Computed values

Y-doped m-ZrO2 (P21/c), 12.5 cat% Y, with 3.12% compensating O vacancies, epitaxially strained to the (001) plane of the polar phase at +2% biaxial strain, in its own lowest-energy orientation, single Zr28Y4O62 SQS
functional: LDA
remark: not checked against measurements
mean static dielectric constant at fixed strain: 19.0
static permittivity normal to the film at fixed strain, with its long axis in the film's plane and its twofold axis in the film's plane: 21.1
mean electronic dielectric constant: 5.09
smallest eigenvalue of the static εr tensor at zero strain change: 16.6
intermediate principal low-frequency dielectric constant at constant strain, ionic plus electronic: 19.2
maximum principal value of the clamped static dielectric tensor (constant strain): 21.1

Ruddlesden-Popper Sr3Ti2O7 with 1 Zr for Ti in 2 formula units, stress-free, space group C2, the ideal Ruddlesden-Popper cell's axes a ≤ b, single domain at 0 K and fixed strain
functional: LDA
remark: the same calculation in r2SCAN+rVV10 missed its lab check; functionals disagree over twofold along one direction; the cell is polar, so this may be a frozen ferroelectric's response; its symmetry isn't settled
Tr(ε_static)/3: 98.3
static κ along the a axis: 134
static dielectric constant along b: 135
εc(0): 25.7

vacancy-compensated Gd-doped Pca2₁ HfO2, Gd on 6.25% of cation sites and vacancies on 1.56% of O sites, (111) layer biaxially strained by 0%, one Hf30Gd2O63 quasirandom cell, no configurational averaging
functional: r2SCAN+rVV10
remark: not checked against measurements
mean static dielectric constant at fixed strain: 21.3
κ along the surface normal of the film (static, fixed strain): 21.1
mean electronic dielectric constant: 4.69
static relative permittivity εr along the long axis a at constant strain: 18.8
clamped static relative permittivity along b: 22.6
polar-axis (c) static dielectric constant, strain-clamped: 22.4

vacancy-compensated Gd-doped Pca2₁ ZrO2, Gd on 6.25% of cation sites and vacancies on 1.56% of O sites, (111) layer biaxially strained by 0%, one Zr30Gd2O63 quasirandom cell, no configurational averaging
functional: LDA
remark: not checked against measurements
mean static dielectric constant at fixed strain: 27.8
κ along the surface normal of the film (static, fixed strain): 26.8
mean electronic dielectric constant: 5.41
static relative permittivity εr along the long axis a at constant strain: 21.3
clamped static relative permittivity along b: 27.3
polar-axis (c) static dielectric constant, strain-clamped: 34.9

vacancy-compensated Y-doped Pca2₁ Hf0.5Zr0.5O2, Y on 6.25% of cation sites and vacancies on 1.56% of O sites, (001) layer biaxially strained by +2%, one Hf15Zr15Y2O63 quasirandom cell, no configurational averaging
functional: LDA
remark: not checked against measurements
mean static dielectric constant at fixed strain: 24.7
κ along the surface normal of the film (static, fixed strain): 25.3
mean electronic dielectric constant: 5.24
static relative permittivity εr along the long axis a at constant strain: 21.4
clamped static relative permittivity along b: 27.4
polar-axis (c) static dielectric constant, strain-clamped: 25.3

Hf0.5Zr0.5O2 in the tetragonal P42/nmc structure with Al replacing 3.12% of the cations and F replacing 1.56% of the anions, stress-free, Zr16Hf15AlO63F SQS supercell, one configuration
functional: HSE06
remark: the same calculation in r2SCAN+rVV10 missed its lab check; the tetragonal cell is distorted, and is tetragonal only on average; functionals disagree widely
mean static dielectric constant at fixed strain: 29.3
smallest eigenvalue of the static εr tensor at zero strain change: 18.3
intermediate principal low-frequency dielectric constant at constant strain, ionic plus electronic: 34.4
maximum principal value of the clamped static dielectric tensor (constant strain): 35.3

HfO2 in the tetragonal P42/nmc structure with Al replacing 6.25% of the cations, charge-balanced by vacancies on 1.56% of the O sites, epitaxially strained to the (111) plane of the polar phase at -2% biaxial strain, in its own lowest-energy orientation, single Hf30Al2O63 SQS
functional: r²SCAN
remark: the same calculation in r2SCAN+rVV10 missed its lab check; the tetragonal cell is distorted, and is tetragonal only on average
mean static dielectric constant at fixed strain: 25.8
static permittivity normal to the film at fixed strain, with its fourfold axis at about 55° to the film's normal: 27.6
smallest eigenvalue of the static εr tensor at zero strain change: 19.2
intermediate principal low-frequency dielectric constant at constant strain, ionic plus electronic: 26.2
maximum principal value of the clamped static dielectric tensor (constant strain): 31.9

polar orthorhombic (Pca21) ZrO2 with Sc on 6.25% of the cation sites and compensating vacancies on 1.56% of the O sites, (001) film at -1% biaxial strain, one quasi-random Zr30Sc2O63 cell
functional: LDA
remark: not checked against measurements
mean static dielectric constant at fixed strain: 23.9
κ along the surface normal of the film (static, fixed strain): 26.5
mean electronic dielectric constant: 5.44
static relative permittivity εr along the long axis a at constant strain: 20.3
clamped static relative permittivity along b: 24.9
polar-axis (c) static dielectric constant, strain-clamped: 26.5

Ge,Ti-codoped polar orthorhombic ZrO2 (Pca2₁) with 3.12% Ge and 3.12% Ti on the cation sites, stress-free, Zr30GeTiO64 SQS supercell, one configuration
functional: r2SCAN+rVV10
mean static dielectric constant at fixed strain: 27.5
static relative permittivity εr along the long axis a at constant strain: 21.7
clamped static relative permittivity along b: 29.9
polar-axis (c) static dielectric constant, strain-clamped: 30.8

Ruddlesden-Popper-type Ba2HfO4, monodomain I4/mmm phase under (001) epitaxial strain of 0%, referred to ideal Ruddlesden-Popper axes a ≤ b, fixed-strain response at 0 K
functional: PBEsol
remark: not checked against measurements
Tr(ε_static)/3: 34.7
static out-of-plane permittivity: 19.7
static κ along the a axis: 42.2
static dielectric constant along b: 42.2
εc(0): 19.7

Ca-substituted perovskite BaTiO3 (7 Ca on Ba sites per 8 formula units), one quasi-random cell, stress-free, space group Pm, pseudocubic axes a ≤ b ≤ c, single domain at 0 K and fixed strain
functional: r2SCAN+rVV10 with PBEsol's Born charges and ε∞
remark: this method missed its lab check; a very soft mode makes the permittivity uncertain along one axis; the cell is polar, so this may be a frozen ferroelectric's response
Tr(ε_static)/3: 121
static κ along the a axis: 219
static dielectric constant along b: 67.4
εc(0): 77.5

P42/nmc tetragonal ZrO2 containing 6.25% barium and 6.25% molybdenum on the metal sites, stress-free, Zr28Ba2Mo2O64 SQS supercell, one configuration
functional: r2SCAN+rVV10
remark: this method missed its lab check; the tetragonal cell is distorted, and is tetragonal only on average
mean static dielectric constant at fixed strain: 41.7
smallest eigenvalue of the static εr tensor at zero strain change: 24.6
intermediate principal low-frequency dielectric constant at constant strain, ionic plus electronic: 42.1
maximum principal value of the clamped static dielectric tensor (constant strain): 58.4

monoclinic (P21/c) ZrO2 with Lu on 18.8% of the cation sites and compensating vacancies on 4.69% of the O sites, stress-free, one quasi-random Zr26Lu6O61 cell
functional: HSE06
remark: the monoclinic phase is strongly distorted
mean static dielectric constant at fixed strain: 19.2
smallest eigenvalue of the static εr tensor at zero strain change: 17.1
intermediate principal low-frequency dielectric constant at constant strain, ionic plus electronic: 19.8
maximum principal value of the clamped static dielectric tensor (constant strain): 20.7

perovskite-phase SrTiO3, (001) film clamped to the lattice of SrNbO3, space group Ima2, pseudocubic axes a ≤ b, single domain at 0 K and fixed strain
functional: PBEsol
remark: the same calculation in r2SCAN+rVV10 missed its lab check; the cell is polar, so this may be a frozen ferroelectric's response; omits the quantum motion that keeps real SrTiO3 non-polar
Tr(ε_static)/3: 54.4
static out-of-plane permittivity: 69.7
static κ along the a axis: 46.7
static dielectric constant along b: 46.7
εc(0): 69.7

Hf0.5Zr0.5O2 with the monoclinic P21/c structure and dual cation substitution by Y (12.5%) and W (6.25%), stress-free, Hf13Zr13Y4W2O64 SQS supercell, one configuration
functional: PBEsol
mean static dielectric constant at fixed strain: 20.6
smallest eigenvalue of the static εr tensor at zero strain change: 16.5
intermediate principal low-frequency dielectric constant at constant strain, ionic plus electronic: 21.5
maximum principal value of the clamped static dielectric tensor (constant strain): 23.7

Ruddlesden-Popper-type Sr5Ti4O13, (001) film clamped to the lattice of SrRuO3, space group C2/c, the ideal Ruddlesden-Popper cell's axes a ≤ b, single domain at 0 K and fixed strain
functional: LDA
remark: the same calculation in r2SCAN+rVV10 missed its lab check; functionals disagree on whether it's polar
Tr(ε_static)/3: 363
static out-of-plane permittivity: 42.5
static κ along the a axis: 520
static dielectric constant along b: 520
εc(0): 42.5

HfO2 with the monoclinic P21/c structure and dual cation substitution by Y (6.25%) and Nb (6.25%), epitaxially strained to the (001) plane of the polar phase at +2% biaxial strain, in its own lowest-energy orientation, single Hf28Y2Nb2O64 SQS
functional: r2SCAN+rVV10
remark: not checked against measurements
mean static dielectric constant at fixed strain: 18.3
static permittivity normal to the film at fixed strain, with its long axis in the film's plane and its twofold axis in the film's plane: 21.0
mean electronic dielectric constant: 4.64
smallest eigenvalue of the static εr tensor at zero strain change: 15.0
intermediate principal low-frequency dielectric constant at constant strain, ionic plus electronic: 18.6
maximum principal value of the clamped static dielectric tensor (constant strain): 21.1

tetragonal Hf0.5Zr0.5O2 in P42/nmc with Gd at 6.25% and Ce at 3.12% of the cation sites and O vacancies at 1.56% of the O sites for charge neutrality, stress-free, Zr15Hf14Gd2CeO63 SQS supercell, one configuration
functional: r2SCAN+rVV10
remark: this method missed its lab check
mean static dielectric constant at fixed strain: 44.4
smallest eigenvalue of the static εr tensor at zero strain change: 22.4
intermediate principal low-frequency dielectric constant at constant strain, ionic plus electronic: 44.9
maximum principal value of the clamped static dielectric tensor (constant strain): 65.9

HfO2 (Pca2₁) doped with Ti at 12.5% of the cation sublattice, (001) layer biaxially strained by +2%, one Hf28Ti4O64 quasirandom cell, no configurational averaging
functional: PBEsol
remark: not checked against measurements
mean static dielectric constant at fixed strain: 33.1
κ along the surface normal of the film (static, fixed strain): 34.2
mean electronic dielectric constant: 5.39
static relative permittivity εr along the long axis a at constant strain: 25.1
clamped static relative permittivity along b: 40.2
polar-axis (c) static dielectric constant, strain-clamped: 34.2

Ruddlesden-Popper-type Ca2HfO4, (001) film at -2% biaxial strain, space group Pbca, the ideal Ruddlesden-Popper cell's axes a ≤ b, single domain at 0 K and fixed strain
functional: PBEsol
remark: not checked against measurements
Tr(ε_static)/3: 18.9
static out-of-plane permittivity: 15.6
static κ along the a axis: 20.6
static dielectric constant along b: 20.6
εc(0): 15.6

Ge-doped m-ZrO2 (P21/c), 6.25 cat% Ge, epitaxially strained to the (001) plane of the polar phase at -1% biaxial strain, in its own lowest-energy orientation, single Zr30Ge2O64 SQS
functional: r2SCAN+rVV10
remark: not checked against measurements
mean static dielectric constant at fixed strain: 19.6
static permittivity normal to the film at fixed strain, with its long axis along the film's normal and its twofold axis in the film's plane: 16.4
mean electronic dielectric constant: 4.89
smallest eigenvalue of the static εr tensor at zero strain change: 16.3
intermediate principal low-frequency dielectric constant at constant strain, ionic plus electronic: 21.0
maximum principal value of the clamped static dielectric tensor (constant strain): 21.5

rutile TiO2 supercell (16 formula units) containing 1 oxygen vacancy and 2 Al substituting for Ti, P1 configuration, lowest in energy of those found, (101) film with biaxial strain η = +2%, ideal rutile setting, single domain at T = 0 K and constant strain
functional: PBEsol
remark: the same calculation in r2SCAN+rVV10 missed its lab check; the rutile cell can't hold a distortion that may lower it; for one orientation of the dopants; the cell is polar, so this may be a frozen ferroelectric's response; undoped rutile TiO2 comes out much too soft
Tr(ε_static)/3: 107
static out-of-plane permittivity: 138
static κ along the a axis: 91.3
static dielectric constant along b: 99.8
εc(0): 131

vacancy-compensated Nd-doped Pca2₁ ZrO2, Nd on 12.5% of cation sites and vacancies on 3.12% of O sites, stress-free, Zr28Nd4O62 SQS supercell, one configuration
functional: r²SCAN
remark: the polar phase is strongly distorted
mean static dielectric constant at fixed strain: 31.0
static relative permittivity εr along the long axis a at constant strain: 23.5
clamped static relative permittivity along b: 31.9
polar-axis (c) static dielectric constant, strain-clamped: 37.5

tetragonal (P42/nmc) HfO2 with N on 1.56% of the anion sites and F on 1.56% of the anion sites, Hf32O62NF periodic cell, no epitaxial constraint, relaxed lattice
functional: PBEsol
remark: the same calculation in r2SCAN+rVV10 missed its lab check; the tetragonal cell is distorted, and is tetragonal only on average; linear only in small fields; functionals disagree widely; the atoms moved further after the cell was relaxed, which leaves some stress
mean static dielectric constant at fixed strain: 31.2
smallest eigenvalue of the static εr tensor at zero strain change: 19.3
intermediate principal low-frequency dielectric constant at constant strain, ionic plus electronic: 35.2
maximum principal value of the clamped static dielectric tensor (constant strain): 39.1